Simulation summary

HSE06@PBE predicts that the (11-20) surface plane of trigonal HgZnS2 in P3m1 (7.9-Å-thick slab) has a calculated minimum vertical band gap of 2.512 eV.
r2SCAN0 gives rhombohedral AgCoO2 in R-3m a calculated minimum vertical band gap of 4.857 eV.
HSE06@PBE predicts that a (110) thin film of Cs2PtBr6 (thickness ≈ 8 Å, indices referred to the ordered cell, Cl substituted for the outermost Br) has a calculated minimum vertical band gap of 2.857 eV.
HSE06 hybrid DFT gives trigonal SnO2 in P3121 a calculated minimum vertical band gap of 3.375 eV. When SnO2 (P42/mnm) is measured, the band gap is 3.6 eV (bulk).